Simulation summary

MgO (space group Fm-3m), F on O's site next to Ga on Mg's site, in its lowest form at each charge / HSE (remark: the pair may not be bound; not checked against measurements) / change in defect formation energy at -1.5% volumetric strain under hydrostatic deformation, charge state +2, Fermi level at the VBM: 60 meV / change in defect formation energy at +1.5% volumetric strain under hydrostatic deformation, charge state +2, Fermi level at the VBM: -60 meV / ΔEf at -2% biaxial strain in the (001) plane, lowest-energy defect orientation, q = +2, EF = E_VBM: 150 meV / ΔEf at +2% biaxial strain in the (001) plane, lowest-energy defect orientation, q = +2, EF = E_VBM: -89 meV / strain-induced shift in formation energy for the lowest-energy defect orientation, uniaxial stress along [110], -1% strain, q = +2, EF = E_VBM: 78 meV / strain-induced shift in formation energy for the lowest-energy defect orientation, uniaxial stress along [110], +1% strain, q = +2, EF = E_VBM: 58 meV
low quartz (silicon(IV) oxide), substitutional F impurity at the O site complexed with a substitutional Zr impurity at the Si site, ground-state structure at each charge state q / HSE (remark: not checked against measurements) / change in defect formation energy at -1.5% volumetric strain under hydrostatic deformation, charge state -1, Fermi level at the VBM: 100 meV / change in defect formation energy at +1.5% volumetric strain under hydrostatic deformation, charge state -1, Fermi level at the VBM: -98 meV / strain-induced shift in formation energy under -2% in-plane biaxial strain on (001), q = -1, EF = E_VBM: 271 meV / strain-induced shift in formation energy under +2% in-plane biaxial strain on (001), q = -1, EF = E_VBM: -256 meV / strain-induced shift in formation energy for the lowest-energy defect orientation, uniaxial stress along [100], -1% strain, q = -1, EF = E_VBM: 10 meV / strain-induced shift in formation energy for the lowest-energy defect orientation, uniaxial stress along [100], +1% strain, q = -1, EF = E_VBM: -124 meV
HfO2 (space group Pca21), Sc on Hf's site next to Sc on Hf's site, in its lowest form at each charge / HSE (remark: not checked against measurements) / hydrostatic strain-induced shift in formation energy for charge state q = 0 at ΔV/V = -1.5%: 71 meV / hydrostatic strain-induced shift in formation energy for charge state q = 0 at ΔV/V = +1.5%: -78 meV / strain-induced shift in formation energy under -2% in-plane biaxial strain on (001), charge state q = 0: -37 meV / strain-induced shift in formation energy under +2% in-plane biaxial strain on (001), charge state q = 0: -18 meV / formation energy relative to the unstrained crystal at -1% strain under [100] uniaxial stress, defect charge 0: -52 meV / formation energy relative to the unstrained crystal at +1% strain under [100] uniaxial stress, defect charge 0: 46 meV
GaN (gallium mononitride), substitutional Mn impurity at the Ga site complexed with a Li interstitial, ground-state structure at each charge state q / HSE (remark: the pair may not be bound; not checked against measurements) / change in defect formation energy at -1.5% volumetric strain under hydrostatic deformation, charge state +2, Fermi level at the VBM: 98 meV / change in defect formation energy at +1.5% volumetric strain under hydrostatic deformation, charge state +2, Fermi level at the VBM: -96 meV / strain-induced shift in formation energy under -2% in-plane biaxial strain on (001), q = +2, EF = E_VBM: 373 meV / strain-induced shift in formation energy under +2% in-plane biaxial strain on (001), q = +2, EF = E_VBM: -116 meV / strain-induced shift in formation energy for the lowest-energy defect orientation, uniaxial stress along [100], -1% strain, q = +2, EF = E_VBM: 108 meV / strain-induced shift in formation energy for the lowest-energy defect orientation, uniaxial stress along [100], +1% strain, q = +2, EF = E_VBM: -14 meV